Computed values

| Crystal | Space group | Theory | Mass per unit volume [g/cc] | Decomposition energy ΔEd (compound minus competing phases) [meV atom⁻¹] | Atomization energy per atom [eV per atom] |
|---|---|---|---|---|---|
| monoclinic Ag2ScCl7 | No. 12 | r²SCAN+rVV10 | 3.41 | 27 | 3.30 |